Computed values

monoclinic AuBiO2 (20-1) surface in No. 12 by r²SCAN => ionization potential 3.83 eV
NaSrI3 in R-3, (0001) surface by r²SCAN => ionization potential 7.35 eV
orthorhombic Bi5IO7 (001) surface by r2SCAN+D4 => ionization potential 5.57 eV
monoclinic iron trifluoride (FeF3) in No. 11, (100) face by r2SCAN+U => ionization potential 10.21 eV
Sr3Fe2O5F2 in I4/mmm, (001) surface by r²SCAN => ionization potential 3.36 eV
orthorhombic sodium tetrahydrogallate (NaGaH4) in No. 63, (100) face by r²SCAN => ionization potential 6.96 eV
rhombohedral O13PdTe6 (3-1-21) surface in No. 148 by r2SCAN+rVV10 => ionization potential 5.53 eV
CuCrS2 in R3m, (11-20) surface by r²SCAN => ionization potential 5.39 eV
trigonal At2Ge (0001) surface in No. 164 by r2SCAN+rVV10 => ionization potential 5.53 eV
perovskite calcium manganate (121) surface in No. 62 by r2SCAN+U => ionization potential 6.64 eV
tetragonal ordered Mg0.5Cd0.5O (100) surface in No. 141 by r²SCAN => ionization potential 4.62 eV
rhombohedral BaCa2F4HMnP (11-20) surface in No. 160 by r²SCAN => ionization potential 3.24 eV
orthorhombic Cu2GeMgSe4 (010) surface in No. 31 by r2SCAN+rVV10 => ionization potential 5.14 eV
orthorhombic BiCs (101) surface in No. 19 by r2SCAN+rVV10 => ionization potential 2.21 eV
triclinic C26H22O2N6S16 (010) surface in No. 2 by r2SCAN+rVV10 => ionization potential 3.82 eV
rhombohedral BO3Rh (10-14) surface in No. 167 by r2SCAN+rVV10 => ionization potential 6.33 eV
monoclinic Al5Be4Ni3O16 (111) surface in No. 12 by r²SCAN => ionization potential 5.92 eV
perovskite sodium antimonate (001) surface by r²SCAN => ionization potential 7.02 eV
orthorhombic MnS4Sc2 (110) surface in No. 74 by r²SCAN => ionization potential 5.26 eV
monoclinic C9S (100) surface in No. 12 by r2SCAN+rVV10 => ionization potential 4.55 eV
MgC2 in P42/mnm, (001) surface by r2SCAN+rVV10 => ionization potential 6.39 eV
KFeS2 in C2/c, (010) surface by r²SCAN => ionization potential 4.62 eV
α-beryllium nitride (111) surface by r²SCAN => ionization potential 4.75 eV
β-chromic phosphate (112) surface in No. 63 by r2SCAN+U => ionization potential 7.42 eV
half-Heusler AsIrTi (110) surface in No. 216 by r²SCAN => ionization potential 4.26 eV
6H-silicon carbide (11-20) surface in No. 186 by r²SCAN => ionization potential 5.59 eV [expt.: SiC (phase not stated): ionisation energy 6.46 eV (p-type; sum of electron affinity and band gap)]
tetragonal MoO4Ta (110) surface in No. 113 by r2SCAN+U => ionization potential 5.92 eV
rhombohedral CoNi3O4 (01-18) surface in No. 166 by r²SCAN => ionization potential 3.90 eV
NaMoSi2O6 in C2/c, (11-1) surface by r²SCAN => ionization potential 4.54 eV
tetragonal palladium(II) disulfate (PdS2O7) in No. 87, (100) face by r2SCAN+rVV10 => ionization potential 7.14 eV
aluminum nitride (AlN), (10-10) face by r²SCAN => ionization potential 5.79 eV [expt.: AlN (P63mc): ionisation energy 9.5 eV (air-exposed epitaxial film, unchanged after sputter and anneal, synchrotron ARUPS)]
orthorhombic CaMgO6Re2 (110) surface in No. 26 by r²SCAN => ionization potential 4.33 eV